Compound, Case, Functional, Remark, "Hubbard U of the defect level, U_eff, with q = 0 as the middle charge state [eV]"
O_i near the SiO₂/4H-SiC(112̄0) interface, "z = 1.0 Å into a-SiO₂ (z = 0 at interface 2), nearest bonded atoms 2 Si at q = +2 and 2 Si at q = -2", HISS, one site in one model; includes a wider rearrangement of the stack; its rebonding leaves an atom further out short of a bond; the defect moves or rebonds away from this site; its depth differs with its charge; the same calculation in HSE06 missed its lab check, 1.27